Calculated properties

According to LAK on r²SCAN geometries, a Ga atom (bonded to 4 O at 1.78 to 1.87 Å) in a-InGaZnO4 model prepared by cooling at 270 K/ps (defect-free, melt-quenched sample 2) (remark: such values missed their lab check; a learned potential made the glass; the sign means little, as η is near 1) has a ⁷¹Ga quadrupolar coupling constant C_Q of -17.5 MHz.